Computed values

Task: estimate the r2SCAN+D3(BJ) result for WV2S2Se4 (P3m1) (+3% shear strain between [11-20] and [1-100]).
Answer: mean nearest-neighbor separation 2.445 Å, shortest bond length from W to its first coordination sphere 2.413 Å and largest W–ligand distance in the first coordination shell 2.441 Å

Task: estimate the DFT (r2SCAN) result for PbZnS2 (P4/mmm) (on the lattice of PbZnSe2).
Answer: mean nearest-neighbor separation 2.893 Å and ⟨d_NN⟩ (S site, 6-fold coordination) 2.906 Å

Task: estimate the DFT (PBEsol) result for B4P3As (#156) (+1.2% shear, axes [11-20] and [1-100]).
Answer: mean nearest-neighbor separation 1.969 Å, shortest bond length from B to its first coordination sphere 1.957 Å and largest B–ligand distance in the first coordination shell 2.084 Å

Q: What does DFT (r2SCAN) give for LaIrSn2 (#63) (constrained to the LaIrGa2 lattice)?
A: The mean nearest-neighbor separation is 2.664 Å and the average distance from the Sn site to its first coordination shell is 2.541 Å.